According to r2SCAN+rVV10, the etch step (*Si)SiCl3 → *SiCl + SiCl2(g) (SiCl2 leaving; once the site has reacted with 2 HCl) on H-terminated Si(110) (one H per surface Si atom) (1.25 nm² cell) (remark: its k-points omit Γ, so the gap may be too wide) has an E<sub>HOMO</sub> (slab, before reaction, vs. vacuum) of -5.80 eV and a vacuum-referenced lowest unoccupied eigenvalue of the slab prior to the step of -4.13 eV.